DFT results

When the reaction MoCp(CO)* → Mo(Cp)* + CO* on Mo(111) is calculated with rev-vdW-DF2 (remark: this method puts whole depositions too far uphill), the reaction energy (each species adsorbed separately) is -0.56 eV.

We ran RPBE//rev-vdW-DF2 on the reaction between surface-bound AlF and H that leaves Al and HF adsorbed on the (0001) plane of ruthenium (remark: this method puts whole depositions too far uphill) and found that its reaction energy (each species adsorbed separately) is 2.49 eV.

We ran ωB97M-V//r²SCAN+rVV10 on the reaction O-H* + BCl3 → O-BCl2* + HCl on OH-terminated amorphous HfO2 (6.7 OH nm⁻²) (in-plane cell area 1.19 nm²) (remark: not checked against measurements; one patch of a glass that a learned potential made) and found that its reaction energy (from the separated reactants to the separated products) is -1.09 eV.

When the reaction CF3C(O)CO* → CC(CF3)O* + O* on Rh(211) is calculated with RPBE//rev-vdW-DF2 (remark: not checked against measurements), the reaction energy (each species adsorbed separately) is -0.39 eV.

We ran optB88-vdW//rev-vdW-DF2 on the reaction C2H2* → 2 CH* on Mo/Si-terminated tetragonal MoSi2(110) (remark: not checked against measurements) and found that its reaction energy (each species adsorbed separately) is -0.80 eV.

We ran rev-vdW-DF2 on CH3CH2CH2N(CH3)CH3(ads) → CH3CHCH2N(CH3)CH3(ads) + H(ads) on NiSi(111) with mixed Ni/Si termination (remark: not checked against measurements) and found that its reaction energy (each species adsorbed separately) is -0.52 eV.

We ran optB88-vdW//rev-vdW-DF2 on the reaction of TiCl4* with H* to form TiCl3* and HCl* on Si-terminated C49-TiSi2(021) (cell with a < c < b) (remark: this method puts whole depositions too far uphill; the surface itself rearranges) and found that its reaction energy (each species adsorbed separately) is 0.34 eV.

We ran optB88-vdW//rev-vdW-DF2 on the elementary step Al(Me-AMD)I* → AlI* + Me-AMD* over the Al–Ni-terminated (110) surface of NiAl (Me-amd: N,N'-dimethylacetamidinate) (remark: this method puts whole depositions too far uphill) and found that its reaction energy (each species adsorbed separately) is 0.57 eV.

When the reaction W(Cp)* + O* → W* + cyclo[CH(O)CHCHCHCH]* on W(110) is calculated with rev-vdW-DF2 (remark: this method puts whole depositions too far uphill), the reaction energy (each species adsorbed separately) is 1.45 eV.

We ran HSE06-D3(BJ)//r²SCAN+rVV10 on the reaction O-H* + MoCl5 → O-MoCl4* + HCl at a full inhibitor layer of benzotriazole (bound by benzotriazole + OH* → C6H4N3* + H2O; 3.6 per nm²), less one molecule per cell, on OH-terminated amorphous Al2O3 (7.2 OH nm⁻²) (in-plane cell area 1.11 nm²) (remark: not checked against measurements; one patch of a glass that a learned potential made; the slab has a lower form) and found that its reaction energy (from the separated reactants to the separated products) is -1.31 eV.

We ran r²SCAN+rVV10//rev-vdW-DF2 on the elementary step RuH2(PF3)2* → RuH2(PF3)* + PF3* on the Ru/Si-terminated (110) surface of RuSi in the CsCl structure type (remark: this method puts whole depositions too far uphill) and found that its reaction energy (each species adsorbed separately) is 0.01 eV.

We ran r²SCAN+rVV10//rev-vdW-DF2 on dissociation of adsorbed NHNH into 2 adsorbed NH on Cu(111) (remark: not checked against measurements) and found that its reaction energy (each species adsorbed separately) is -1.15 eV.

We ran rev-vdW-DF2//r²SCAN+rVV10 on the reaction O-H* + Hf(NMe2)4 → O-Hf(NMe2)3* + HNMe2 (Hf(NMe2)4 = tetrakis(dimethylamido)hafnium) at a full inhibitor layer of dichlorodimethylsilane (bound by SiMe2Cl2 + H* → SiC2H6Cl* + HCl; 2.8 per nm²) on amorphous SiO2 with 4.1 OH per nm² (1.45 nm² cell) (remark: not checked against measurements; one patch of a glass that a learned potential made; the slab has a lower form) and found that its reaction energy (from the separated reactants to the adsorbed products) is -0.94 eV and its reaction energy (from the separated reactants to the separated products) is -0.72 eV.

We ran rev-vdW-DF2 on H abstraction from adsorbed SiH2OC(CH3)(CHC(CH3)(O)), giving SiHOC(CH3)(CHC(CH3)(O))* + H*, on Ir(211) (remark: not checked against measurements; a pose with a barely broken bond is lower) and found that its reaction energy (each species adsorbed separately) is -1.31 eV.

When the reaction SiCl2F* → SiCl2* + F* on Si-terminated NbSi2(10-12) is calculated with RPBE//rev-vdW-DF2 (remark: not checked against measurements), the reaction energy (each species adsorbed separately) is 0.07 eV.

When the dissociation of adsorbed CH2C(O)CHC(C)O into adsorbed CH2C(O)CHCC and O on Co(0001) is calculated with optB88-vdW//rev-vdW-DF2 (remark: not checked against measurements), the reaction energy (each species adsorbed separately) is -0.60 eV.

When the etch step (*Ge)2(*SiH)SiH + H(g) → (*Ge)(*SiH)SiH2 + *Ge• (H• breaking the Si-Ge back bond, from the Si side; Ge in place of two of the site's Si neighbours) on Si(100)(2×1)-H, one H atop each dimer atom (1.18 nm² slab cell) is calculated with HSE06-D3(BJ)//r²SCAN+rVV10 with a ωB97M-V cluster correction (remark: not checked against measurements), the reaction energy (from the separated reactants to the product) is -1.18 eV.

We ran optB88-vdW//rev-vdW-DF2 on SiH2I2(ads) → SiHI2(ads) + H(ads) on CoSi2(110) with mixed Co/Si termination (remark: not checked against measurements) and found that its reaction energy (each species adsorbed separately) is -0.78 eV.

We ran r²SCAN+rVV10 on the reaction Mg(C5H5)2(g) → MgC5H5* + C5H5* (dissociative adsorption; MgC5H5 goes to the Ga atom and C5H5 to the N atom) at two bonded surface atoms (bare Ga and bare N) on GaN(11-20) surface without adsorbates (in-plane supercell area 1.14 nm²) (remark: not checked against measurements; one fragment hasn't reached its own site) and found that its reaction energy (from the separated reactants to the product) is -1.30 eV.